DFT results

r²SCAN gives S substituting for Co at the Σ5 (310)[001] symmetric tilt grain boundary in fluorite CoSi2 (one solute atom per 0.89 nm²) (remark: not checked against measurements; a lower, rearranged form isn't counted) a segregation energy at the most stable site, relative to a substitutional site in bulk CoSi2 (negative = favorable segregation) of -0.48 eV.